First-principles data

[r2SCAN meta-GGA] interfacial In at coincident Cu(111)/Ti(0001), most stable site, one solute atom per 0.66 nm², matched at 4:3 surface cells, rotated by 30°, Ti strained by -0.6% and -0.6% (remark: an idealized interface, with no sites tried inside the Ti): nearest Cu neighbor distance of the In solute = 2.53 Å, nearest Ti neighbor distance of the In solute = 2.72 Å, Hirshfeld magnetic moment of the indium solute = 0.00 μ_B, site volume of the In solute from Voronoi tessellation = 14.0 Å3